FrRb2Ag3Sb2 (space group #166) / PBEsol / mean electron effective mass 0.27 m_e
K4LiI5 (space group #166) / PBEsol / mean electron effective mass 0.31 m_e
CsRbCdMg2O4 (space group #8) / mTASK / mean electron effective mass 0.48 m_e
yttrium orthoaluminate (space group #148) / PBEsol (remark: doubtful) / mean electron effective mass 0.64 m_e